Relaxed structures from a DFT study of an adlayer of chd on Rh(100)

They can include metastable forms and reference structures, such as a clean host or a free molecule. Learned potentials proposed many of the starting structures, and made any amorphous part.

A slab (C12H16Rh125), relaxed in rev-vdW-DF2 with the first 75 atoms held:
153
Lattice="13.4753 0 0 0 13.4753 0 0 0 25" pbc="T T F"
Rh 0 0 6
Rh 2.695 0 6
Rh 5.39 0 6
Rh 8.085 0 6
Rh 10.78 0 6
Rh 0 2.695 6
Rh 2.695 2.695 6
Rh 5.39 2.695 6
Rh 8.085 2.695 6
Rh 10.78 2.695 6
Rh 0 5.39 6
Rh 2.695 5.39 6
Rh 5.39 5.39 6
Rh 8.085 5.39 6
Rh 10.78 5.39 6
Rh 0 8.085 6
Rh 2.695 8.085 6
Rh 5.39 8.085 6
Rh 8.085 8.085 6
Rh 10.78 8.085 6
Rh 0 10.78 6
Rh 2.695 10.78 6
Rh 5.39 10.78 6
Rh 8.085 10.78 6
Rh 10.78 10.78 6
Rh 1.348 1.348 7.906
Rh 4.043 1.348 7.906
Rh 6.738 1.348 7.906
Rh 9.433 1.348 7.906
Rh 12.128 1.348 7.906
Rh 1.348 4.043 7.906
Rh 4.043 4.043 7.906
Rh 6.738 4.043 7.906
Rh 9.433 4.043 7.906
Rh 12.128 4.043 7.906
Rh 1.348 6.738 7.906
Rh 4.043 6.738 7.906
Rh 6.738 6.738 7.906
Rh 9.433 6.738 7.906
Rh 12.128 6.738 7.906
Rh 1.348 9.433 7.906
Rh 4.043 9.433 7.906
Rh 6.738 9.433 7.906
Rh 9.433 9.433 7.906
Rh 12.128 9.433 7.906
Rh 1.348 12.128 7.906
Rh 4.043 12.128 7.906
Rh 6.738 12.128 7.906
Rh 9.433 12.128 7.906
Rh 12.128 12.128 7.906
Rh 0 0 9.811
Rh 2.695 0 9.811
Rh 5.39 0 9.811
Rh 8.085 0 9.811
Rh 10.78 0 9.811
Rh 0 2.695 9.811
Rh 2.695 2.695 9.811
Rh 5.39 2.695 9.811
Rh 8.085 2.695 9.811
Rh 10.78 2.695 9.811
Rh 0 5.39 9.811
Rh 2.695 5.39 9.811
Rh 5.39 5.39 9.811
Rh 8.085 5.39 9.811
Rh 10.78 5.39 9.811
Rh 0 8.085 9.811
Rh 2.695 8.085 9.811
Rh 5.39 8.085 9.811
Rh 8.085 8.085 9.811
Rh 10.78 8.085 9.811
Rh 0 10.78 9.811
Rh 2.695 10.78 9.811
Rh 5.39 10.78 9.811
Rh 8.085 10.78 9.811
Rh 10.78 10.78 9.811
Rh 4.041 1.342 11.737
Rh 6.737 1.348 11.725
Rh 9.432 1.348 11.726
Rh 12.126 1.345 11.74
Rh 1.348 1.356 11.728
Rh 1.349 4.048 11.737
Rh 4.042 4.034 11.727
Rh 6.739 4.045 11.74
Rh 9.433 4.042 11.726
Rh 12.128 4.042 11.725
Rh 1.345 6.734 11.735
Rh 4.047 6.738 11.717
Rh 9.428 6.736 11.727
Rh 12.126 6.737 11.723
Rh 1.354 9.422 11.745
Rh 4.036 9.443 11.745
Rh 6.735 9.43 11.739
Rh 9.433 9.433 11.723
Rh 12.131 9.436 11.739
Rh 1.343 12.128 11.717
Rh 4.045 12.131 11.735
Rh 6.74 12.128 11.723
Rh 9.438 12.129 11.727
Rh 6.738 6.738 11.759
Rh 12.128 12.128 11.759
Rh 5.392 2.675 13.549
Rh 13.473 2.715 13.549
Rh 0.012 0.028 13.601
Rh 5.407 0 13.558
Rh 8.083 0 13.557
Rh 10.761 0.004 13.56
Rh 2.695 2.695 13.55
Rh 8.088 2.694 13.556
Rh 10.778 2.696 13.556
Rh 2.721 5.405 13.599
Rh 5.378 5.362 13.601
Rh 8.104 5.386 13.56
Rh 10.783 5.39 13.557
Rh 13.459 5.39 13.558
Rh 2.723 8.05 13.603
Rh 5.371 8.113 13.597
Rh 8.107 8.09 13.562
Rh 10.78 8.085 13.557
Rh 13.455 8.064 13.55
Rh 0.019 10.753 13.597
Rh 2.667 10.815 13.603
Rh 5.41 10.802 13.55
Rh 8.086 10.78 13.557
Rh 10.759 10.776 13.562
Rh 2.669 13.46 13.6
C 0.618 0.088 15.637
C 4.77 5.299 15.637
C 3.465 5.98 15.561
C 3.476 7.447 15.574
C 4.781 8.122 15.643
C 0.61 10.74 15.643
C 1.914 11.417 15.574
C 1.924 12.884 15.562
H 0.72 1.163 15.849
H 4.667 4.223 15.847
H 4.689 9.193 15.879
H 0.703 9.669 15.877
H 6.893 7.766 15.974
H 11.974 11.089 15.981
H 2.606 5.496 16.058
H 2.62 7.934 16.071
H 2.772 10.931 16.071
H 2.782 13.369 16.058
H 6.81 5.471 16.339
H 12.051 13.387 16.332
C 5.922 7.467 16.417
C 12.945 11.393 16.419
C 5.829 5.939 16.523
C 13.033 12.922 16.521
H 5.926 7.911 17.431
H 12.947 10.951 17.434
H 5.559 5.666 17.564
H 13.297 13.198 17.562

A slab (C12H16Rh125), relaxed in rev-vdW-DF2 with the first 75 atoms held:
153
Lattice="13.4753 0 0 0 13.4753 0 0 0 25" pbc="T T F"
Rh 0 0 6
Rh 2.695 0 6
Rh 5.39 0 6
Rh 8.085 0 6
Rh 10.78 0 6
Rh 0 2.695 6
Rh 2.695 2.695 6
Rh 5.39 2.695 6
Rh 8.085 2.695 6
Rh 10.78 2.695 6
Rh 0 5.39 6
Rh 2.695 5.39 6
Rh 5.39 5.39 6
Rh 8.085 5.39 6
Rh 10.78 5.39 6
Rh 0 8.085 6
Rh 2.695 8.085 6
Rh 5.39 8.085 6
Rh 8.085 8.085 6
Rh 10.78 8.085 6
Rh 0 10.78 6
Rh 2.695 10.78 6
Rh 5.39 10.78 6
Rh 8.085 10.78 6
Rh 10.78 10.78 6
Rh 1.348 1.348 7.906
Rh 4.043 1.348 7.906
Rh 6.738 1.348 7.906
Rh 9.433 1.348 7.906
Rh 12.128 1.348 7.906
Rh 1.348 4.043 7.906
Rh 4.043 4.043 7.906
Rh 6.738 4.043 7.906
Rh 9.433 4.043 7.906
Rh 12.128 4.043 7.906
Rh 1.348 6.738 7.906
Rh 4.043 6.738 7.906
Rh 6.738 6.738 7.906
Rh 9.433 6.738 7.906
Rh 12.128 6.738 7.906
Rh 1.348 9.433 7.906
Rh 4.043 9.433 7.906
Rh 6.738 9.433 7.906
Rh 9.433 9.433 7.906
Rh 12.128 9.433 7.906
Rh 1.348 12.128 7.906
Rh 4.043 12.128 7.906
Rh 6.738 12.128 7.906
Rh 9.433 12.128 7.906
Rh 12.128 12.128 7.906
Rh 0 0 9.811
Rh 2.695 0 9.811
Rh 5.39 0 9.811
Rh 8.085 0 9.811
Rh 10.78 0 9.811
Rh 0 2.695 9.811
Rh 2.695 2.695 9.811
Rh 5.39 2.695 9.811
Rh 8.085 2.695 9.811
Rh 10.78 2.695 9.811
Rh 0 5.39 9.811
Rh 2.695 5.39 9.811
Rh 5.39 5.39 9.811
Rh 8.085 5.39 9.811
Rh 10.78 5.39 9.811
Rh 0 8.085 9.811
Rh 2.695 8.085 9.811
Rh 5.39 8.085 9.811
Rh 8.085 8.085 9.811
Rh 10.78 8.085 9.811
Rh 0 10.78 9.811
Rh 2.695 10.78 9.811
Rh 5.39 10.78 9.811
Rh 8.085 10.78 9.811
Rh 10.78 10.78 9.811
Rh 1.351 1.347 11.722
Rh 4.042 1.344 11.726
Rh 6.732 1.346 11.734
Rh 12.128 1.351 11.728
Rh 1.354 4.042 11.717
Rh 4.043 4.04 11.723
Rh 9.425 4.045 11.731
Rh 6.735 4.051 11.741
Rh 12.131 4.05 11.729
Rh 1.347 6.742 11.723
Rh 4.048 6.737 11.722
Rh 6.755 6.724 11.743
Rh 12.112 6.743 11.747
Rh 1.345 9.435 11.742
Rh 4.042 9.435 11.726
Rh 6.737 9.423 11.718
Rh 9.438 9.434 11.742
Rh 12.131 9.438 11.734
Rh 1.351 12.125 11.736
Rh 4.041 12.125 11.732
Rh 6.737 12.125 11.724
Rh 9.443 12.119 11.74
Rh 12.13 12.127 11.739
Rh 9.427 1.353 11.752
Rh 9.437 6.739 11.758
Rh 0.008 0.019 13.544
Rh 10.786 0.018 13.542
Rh 0.013 2.693 13.545
Rh 5.364 2.698 13.545
Rh 0.022 5.373 13.536
Rh 5.364 5.395 13.548
Rh 2.715 8.081 13.547
Rh 8.061 10.769 13.546
Rh 2.693 0.001 13.554
Rh 2.691 2.693 13.556
Rh 8.068 2.696 13.596
Rh 10.791 2.722 13.607
Rh 2.694 5.391 13.554
Rh 10.787 5.371 13.598
Rh 0.023 8.07 13.562
Rh 5.395 8.083 13.556
Rh 8.072 8.104 13.552
Rh 10.805 8.121 13.647
Rh 2.701 10.78 13.559
Rh 5.385 10.764 13.555
Rh 10.774 10.806 13.65
Rh 13.472 10.787 13.631
Rh 5.385 13.468 13.58
Rh 8.087 13.456 13.576
Rh 8.068 5.392 13.669
H 6.736 13.416 14.716
H 13.218 7.664 15.393
C 10.464 4.742 15.624
C 8.133 2.991 15.682
C 10.632 3.278 15.653
C 7.97 4.444 15.685
C 9.12 5.294 15.703
C 11.173 8.533 15.72
C 10.694 9.908 15.722
C 13.038 10.787 15.71
C 11.592 11.018 15.675
H 7.01 4.854 16.017
H 9.654 10.079 16.014
H 0.134 11.673 16.026
H 11.217 12.007 15.963
H 9.577 1.419 16.069
H 7.259 2.444 16.06
H 11.609 2.971 16.055
H 11.27 5.343 16.071
H 9.003 6.316 16.071
C 12.615 8.296 16.144
C 9.46 2.502 16.233
H 10.46 7.827 16.166
H 1.019 9.343 16.439
C 13.417 9.549 16.512
H 12.626 7.582 16.988
H 9.455 2.654 17.34
H 13.21 9.79 17.575

A slab (C18H24Rh125), relaxed in rev-vdW-DF2 with the first 75 atoms held:
167
Lattice="13.4753 0 0 0 13.4753 0 0 0 25" pbc="T T F"
Rh 0 0 6
Rh 2.695 0 6
Rh 5.39 0 6
Rh 8.085 0 6
Rh 10.78 0 6
Rh 0 2.695 6
Rh 2.695 2.695 6
Rh 5.39 2.695 6
Rh 8.085 2.695 6
Rh 10.78 2.695 6
Rh 0 5.39 6
Rh 2.695 5.39 6
Rh 5.39 5.39 6
Rh 8.085 5.39 6
Rh 10.78 5.39 6
Rh 0 8.085 6
Rh 2.695 8.085 6
Rh 5.39 8.085 6
Rh 8.085 8.085 6
Rh 10.78 8.085 6
Rh 0 10.78 6
Rh 2.695 10.78 6
Rh 5.39 10.78 6
Rh 8.085 10.78 6
Rh 10.78 10.78 6
Rh 1.348 1.348 7.906
Rh 4.043 1.348 7.906
Rh 6.738 1.348 7.906
Rh 9.433 1.348 7.906
Rh 12.128 1.348 7.906
Rh 1.348 4.043 7.906
Rh 4.043 4.043 7.906
Rh 6.738 4.043 7.906
Rh 9.433 4.043 7.906
Rh 12.128 4.043 7.906
Rh 1.348 6.738 7.906
Rh 4.043 6.738 7.906
Rh 6.738 6.738 7.906
Rh 9.433 6.738 7.906
Rh 12.128 6.738 7.906
Rh 1.348 9.433 7.906
Rh 4.043 9.433 7.906
Rh 6.738 9.433 7.906
Rh 9.433 9.433 7.906
Rh 12.128 9.433 7.906
Rh 1.348 12.128 7.906
Rh 4.043 12.128 7.906
Rh 6.738 12.128 7.906
Rh 9.433 12.128 7.906
Rh 12.128 12.128 7.906
Rh 0 0 9.811
Rh 2.695 0 9.811
Rh 5.39 0 9.811
Rh 8.085 0 9.811
Rh 10.78 0 9.811
Rh 0 2.695 9.811
Rh 2.695 2.695 9.811
Rh 5.39 2.695 9.811
Rh 8.085 2.695 9.811
Rh 10.78 2.695 9.811
Rh 0 5.39 9.811
Rh 2.695 5.39 9.811
Rh 5.39 5.39 9.811
Rh 8.085 5.39 9.811
Rh 10.78 5.39 9.811
Rh 0 8.085 9.811
Rh 2.695 8.085 9.811
Rh 5.39 8.085 9.811
Rh 8.085 8.085 9.811
Rh 10.78 8.085 9.811
Rh 0 10.78 9.811
Rh 2.695 10.78 9.811
Rh 5.39 10.78 9.811
Rh 8.085 10.78 9.811
Rh 10.78 10.78 9.811
Rh 1.344 1.349 11.732
Rh 4.043 1.343 11.721
Rh 6.739 1.345 11.723
Rh 9.434 1.348 11.735
Rh 4.04 4.036 11.727
Rh 6.734 4.046 11.735
Rh 9.425 4.048 11.727
Rh 12.132 4.038 11.713
Rh 1.357 4.054 11.743
Rh 4.043 6.738 11.712
Rh 6.738 6.738 11.748
Rh 12.126 6.737 11.745
Rh 1.356 9.421 11.742
Rh 4.043 9.438 11.727
Rh 6.737 9.43 11.736
Rh 9.426 9.429 11.726
Rh 12.129 9.437 11.713
Rh 1.345 12.125 11.731
Rh 4.043 12.131 11.722
Rh 6.739 12.129 11.723
Rh 9.435 12.129 11.736
Rh 12.128 1.344 11.754
Rh 1.335 6.738 11.764
Rh 9.44 6.737 11.753
Rh 12.129 12.132 11.754
Rh 2.709 2.675 13.545
Rh 5.391 2.674 13.548
Rh 8.067 2.694 13.547
Rh 2.712 10.797 13.543
Rh 5.393 10.798 13.548
Rh 8.072 10.782 13.547
Rh 0.01 0.003 13.565
Rh 5.39 -0.001 13.556
Rh 8.084 0.001 13.554
Rh 0.028 2.706 13.607
Rh 10.753 2.712 13.589
Rh 10.797 5.345 13.606
Rh 13.437 5.345 13.601
Rh 2.737 5.412 13.602
Rh 5.373 5.363 13.591
Rh 8.089 5.392 13.562
Rh 2.74 8.063 13.598
Rh 5.382 8.111 13.601
Rh 8.088 8.085 13.558
Rh 10.797 8.133 13.6
Rh 13.439 8.127 13.606
Rh 0.028 10.761 13.593
Rh 10.755 10.771 13.604
Rh 2.694 13.474 13.554
Rh 10.773 13.472 13.567
C 0.073 3.319 15.643
C 10.725 3.272 15.644
C 11.385 4.584 15.581
C 12.853 4.621 15.562
C 4.795 5.335 15.639
C 3.487 6.007 15.573
C 3.47 7.476 15.56
C 4.777 8.158 15.638
C 11.376 8.861 15.563
C 12.844 8.877 15.58
C 0.044 10.184 15.643
C 10.696 10.169 15.642
H 11.176 1.163 15.865
H 1.147 3.432 15.858
H 9.655 3.354 15.883
H 4.701 4.264 15.872
H 4.672 9.233 15.854
H 1.114 10.092 15.881
H 9.62 10.065 15.854
H 13.114 12.297 15.903
H 6.905 5.708 15.954
H 10.876 5.428 16.076
H 2.638 5.513 16.075
H 13.316 5.478 16.081
H 2.618 7.953 16.075
H 10.895 8.009 16.074
H 13.335 8.028 16.084
C 11.399 2.119 16.385
C 5.936 5.991 16.412
H 6.809 7.995 16.363
C 12.86 11.336 16.398
H 10.844 12.18 16.426
H 13.43 1.317 16.456
C 5.829 7.518 16.533
C 12.913 2.285 16.561
C 11.34 11.204 16.553
H 10.912 2.023 17.375
H 5.954 5.537 17.422
H 13.336 11.398 17.397
H 13.116 2.628 17.596
H 5.544 7.776 17.574
H 11.113 10.882 17.59

A slab (C18H24Rh125), relaxed in rev-vdW-DF2 with the first 75 atoms held:
167
Lattice="13.4753 0 0 0 13.4753 0 0 0 25" pbc="T T F"
Rh 0 0 6
Rh 2.695 0 6
Rh 5.39 0 6
Rh 8.085 0 6
Rh 10.78 0 6
Rh 0 2.695 6
Rh 2.695 2.695 6
Rh 5.39 2.695 6
Rh 8.085 2.695 6
Rh 10.78 2.695 6
Rh 0 5.39 6
Rh 2.695 5.39 6
Rh 5.39 5.39 6
Rh 8.085 5.39 6
Rh 10.78 5.39 6
Rh 0 8.085 6
Rh 2.695 8.085 6
Rh 5.39 8.085 6
Rh 8.085 8.085 6
Rh 10.78 8.085 6
Rh 0 10.78 6
Rh 2.695 10.78 6
Rh 5.39 10.78 6
Rh 8.085 10.78 6
Rh 10.78 10.78 6
Rh 1.348 1.348 7.906
Rh 4.043 1.348 7.906
Rh 6.738 1.348 7.906
Rh 9.433 1.348 7.906
Rh 12.128 1.348 7.906
Rh 1.348 4.043 7.906
Rh 4.043 4.043 7.906
Rh 6.738 4.043 7.906
Rh 9.433 4.043 7.906
Rh 12.128 4.043 7.906
Rh 1.348 6.738 7.906
Rh 4.043 6.738 7.906
Rh 6.738 6.738 7.906
Rh 9.433 6.738 7.906
Rh 12.128 6.738 7.906
Rh 1.348 9.433 7.906
Rh 4.043 9.433 7.906
Rh 6.738 9.433 7.906
Rh 9.433 9.433 7.906
Rh 12.128 9.433 7.906
Rh 1.348 12.128 7.906
Rh 4.043 12.128 7.906
Rh 6.738 12.128 7.906
Rh 9.433 12.128 7.906
Rh 12.128 12.128 7.906
Rh 0 0 9.811
Rh 2.695 0 9.811
Rh 5.39 0 9.811
Rh 8.085 0 9.811
Rh 10.78 0 9.811
Rh 0 2.695 9.811
Rh 2.695 2.695 9.811
Rh 5.39 2.695 9.811
Rh 8.085 2.695 9.811
Rh 10.78 2.695 9.811
Rh 0 5.39 9.811
Rh 2.695 5.39 9.811
Rh 5.39 5.39 9.811
Rh 8.085 5.39 9.811
Rh 10.78 5.39 9.811
Rh 0 8.085 9.811
Rh 2.695 8.085 9.811
Rh 5.39 8.085 9.811
Rh 8.085 8.085 9.811
Rh 10.78 8.085 9.811
Rh 0 10.78 9.811
Rh 2.695 10.78 9.811
Rh 5.39 10.78 9.811
Rh 8.085 10.78 9.811
Rh 10.78 10.78 9.811
Rh 1.349 1.348 11.725
Rh 4.045 1.346 11.738
Rh 9.44 1.346 11.727
Rh 6.74 1.366 11.733
Rh 12.12 1.36 11.738
Rh 1.35 4.038 11.738
Rh 4.045 4.04 11.735
Rh 6.737 4.043 11.744
Rh 9.431 4.043 11.733
Rh 1.344 6.732 11.717
Rh 4.059 6.741 11.747
Rh 9.432 6.742 11.725
Rh 12.113 6.719 11.733
Rh 1.343 9.433 11.714
Rh 4.049 9.431 11.743
Rh 6.735 9.434 11.733
Rh 9.431 9.447 11.732
Rh 12.127 9.433 11.719
Rh 1.348 12.126 11.717
Rh 4.051 12.116 11.731
Rh 6.738 12.125 11.733
Rh 9.431 12.124 11.733
Rh 12.127 12.13 11.72
Rh 12.113 4.038 11.752
Rh 6.734 6.733 11.755
Rh 5.395 -0.001 13.529
Rh 8.09 0.001 13.54
Rh 0.022 2.677 13.543
Rh 0.005 5.4 13.55
Rh 0.001 8.089 13.547
Rh 2.673 8.096 13.534
Rh 10.801 8.1 13.531
Rh 2.667 10.782 13.539
Rh 0.003 13.468 13.547
Rh 2.687 13.457 13.542
Rh 10.782 13.463 13.542
Rh 2.7 2.686 13.632
Rh 8.08 2.667 13.559
Rh 2.682 5.405 13.554
Rh 8.063 5.404 13.554
Rh 5.395 8.105 13.646
Rh 8.103 8.078 13.553
Rh 5.373 10.788 13.648
Rh 8.082 10.773 13.639
Rh 10.791 10.78 13.554
Rh 13.468 10.781 13.553
Rh 5.397 2.679 13.659
Rh 10.842 2.659 13.706
Rh 5.361 5.371 13.651
Rh 10.793 5.436 13.696
H 2.933 5.791 15.402
H 8.54 8.417 15.39
C 9.707 3.29 15.49
C 9.717 4.754 15.529
H 8.729 2.784 15.641
H 13.011 4.928 15.597
C 4.563 2.443 15.676
C 3.117 2.676 15.712
C 5.459 3.555 15.723
C 4.982 4.931 15.719
H 8.751 5.262 15.715
C 5.443 8.595 15.724
C 5.214 10.045 15.684
C 7.705 10.46 15.72
C 6.331 10.937 15.711
C 10.898 2.563 15.822
C 10.923 5.469 15.819
H 4.937 1.453 15.961
H 2.546 1.789 16.025
H 6.493 3.383 16.034
H 4.232 10.425 15.989
H 6.163 11.986 15.972
H 10.764 1.51 16.099
H 10.813 6.51 16.14
H 4.553 8.04 16.06
H 8.426 11.18 16.129
C 3.542 5.168 16.152
H 5.695 5.636 16.164
C 7.939 9.024 16.157
C 12.162 4.764 16.325
H 12.965 2.737 16.39
C 2.748 3.911 16.524
H 1.669 4.119 16.46
H 6.898 7.165 16.51
C 6.681 8.243 16.545
C 12.008 3.256 16.579
H 3.537 5.879 16.999
H 8.665 9.016 16.991
H 12.509 5.266 17.245
H 2.964 3.666 17.585
H 6.436 8.483 17.601
H 11.789 3.103 17.655

A slab (C18H24Rh125), relaxed in rev-vdW-DF2 with the first 75 atoms held:
167
Lattice="13.4753 0 0 0 13.4753 0 0 0 25" pbc="T T F"
Rh 0 0 6
Rh 2.695 0 6
Rh 5.39 0 6
Rh 8.085 0 6
Rh 10.78 0 6
Rh 0 2.695 6
Rh 2.695 2.695 6
Rh 5.39 2.695 6
Rh 8.085 2.695 6
Rh 10.78 2.695 6
Rh 0 5.39 6
Rh 2.695 5.39 6
Rh 5.39 5.39 6
Rh 8.085 5.39 6
Rh 10.78 5.39 6
Rh 0 8.085 6
Rh 2.695 8.085 6
Rh 5.39 8.085 6
Rh 8.085 8.085 6
Rh 10.78 8.085 6
Rh 0 10.78 6
Rh 2.695 10.78 6
Rh 5.39 10.78 6
Rh 8.085 10.78 6
Rh 10.78 10.78 6
Rh 1.348 1.348 7.906
Rh 4.043 1.348 7.906
Rh 6.738 1.348 7.906
Rh 9.433 1.348 7.906
Rh 12.128 1.348 7.906
Rh 1.348 4.043 7.906
Rh 4.043 4.043 7.906
Rh 6.738 4.043 7.906
Rh 9.433 4.043 7.906
Rh 12.128 4.043 7.906
Rh 1.348 6.738 7.906
Rh 4.043 6.738 7.906
Rh 6.738 6.738 7.906
Rh 9.433 6.738 7.906
Rh 12.128 6.738 7.906
Rh 1.348 9.433 7.906
Rh 4.043 9.433 7.906
Rh 6.738 9.433 7.906
Rh 9.433 9.433 7.906
Rh 12.128 9.433 7.906
Rh 1.348 12.128 7.906
Rh 4.043 12.128 7.906
Rh 6.738 12.128 7.906
Rh 9.433 12.128 7.906
Rh 12.128 12.128 7.906
Rh 0 0 9.811
Rh 2.695 0 9.811
Rh 5.39 0 9.811
Rh 8.085 0 9.811
Rh 10.78 0 9.811
Rh 0 2.695 9.811
Rh 2.695 2.695 9.811
Rh 5.39 2.695 9.811
Rh 8.085 2.695 9.811
Rh 10.78 2.695 9.811
Rh 0 5.39 9.811
Rh 2.695 5.39 9.811
Rh 5.39 5.39 9.811
Rh 8.085 5.39 9.811
Rh 10.78 5.39 9.811
Rh 0 8.085 9.811
Rh 2.695 8.085 9.811
Rh 5.39 8.085 9.811
Rh 8.085 8.085 9.811
Rh 10.78 8.085 9.811
Rh 0 10.78 9.811
Rh 2.695 10.78 9.811
Rh 5.39 10.78 9.811
Rh 8.085 10.78 9.811
Rh 10.78 10.78 9.811
Rh 1.347 1.349 11.735
Rh 4.047 1.338 11.726
Rh 9.429 1.339 11.724
Rh 12.128 1.346 11.735
Rh 6.741 1.36 11.746
Rh 4.039 4.044 11.714
Rh 6.736 4.043 11.746
Rh 9.441 4.043 11.71
Rh 1.351 6.737 11.732
Rh 9.426 6.745 11.727
Rh 12.129 6.734 11.731
Rh 4.055 6.753 11.742
Rh 1.347 9.433 11.719
Rh 4.05 9.436 11.743
Rh 6.736 9.435 11.731
Rh 9.428 9.438 11.735
Rh 12.127 9.436 11.723
Rh 1.347 12.128 11.722
Rh 4.051 12.116 11.737
Rh 6.736 12.126 11.735
Rh 9.43 12.121 11.733
Rh 12.128 12.126 11.725
Rh 1.344 4.043 11.754
Rh 12.133 4.042 11.754
Rh 6.725 6.729 11.762
Rh 5.393 0.014 13.54
Rh 8.089 0.001 13.544
Rh 2.679 8.102 13.544
Rh 8.106 8.087 13.549
Rh 10.8 8.1 13.538
Rh 2.667 10.783 13.547
Rh 2.693 13.458 13.548
Rh 10.783 13.454 13.546
Rh 0.003 2.686 13.566
Rh 2.706 2.666 13.602
Rh 5.344 2.715 13.6
Rh 8.131 2.707 13.6
Rh 10.765 2.666 13.589
Rh 8.132 5.35 13.593
Rh 2.711 5.416 13.59
Rh 5.346 5.363 13.608
Rh 10.77 5.418 13.607
Rh 13.473 5.4 13.565
Rh 0.004 8.086 13.553
Rh 5.38 10.801 13.645
Rh 8.078 10.786 13.637
Rh 10.784 10.778 13.56
Rh 13.471 10.779 13.555
Rh 0 13.474 13.553
Rh 5.421 8.105 13.652
H 7.891 7.679 15.388
C 3.313 2.602 15.638
C 10.204 2.635 15.641
C 4.614 3.297 15.559
C 8.889 3.29 15.573
C 4.579 4.766 15.579
C 8.846 4.758 15.556
C 3.263 5.423 15.643
C 10.146 5.458 15.64
C 5.816 8.45 15.732
C 5.285 9.802 15.72
C 7.592 10.777 15.709
C 6.136 10.951 15.677
H 3.43 1.528 15.848
H 10.126 1.565 15.879
H 12.31 3.091 15.879
H 1.156 4.984 15.893
H 3.335 6.494 15.884
H 10.029 6.532 15.857
H 4.234 9.933 15.992
H 8.124 11.687 16.029
H 5.72 11.917 15.988
H 5.471 2.828 16.072
H 8.047 2.778 16.068
H 7.987 5.21 16.082
H 5.422 5.264 16.087
C 7.268 8.272 16.15
H 5.133 7.71 16.171
H 1.305 2.72 16.435
C 11.349 3.313 16.39
C 2.118 4.749 16.396
H 9.103 9.395 16.448
H 12.146 5.346 16.46
C 8.017 9.557 16.518
C 2.274 3.231 16.555
C 11.179 4.827 16.563
H 7.312 7.556 16.992
H 11.438 2.827 17.382
H 2.042 5.225 17.393
H 2.608 3.013 17.59
H 10.832 5.031 17.597
H 7.796 9.792 17.581
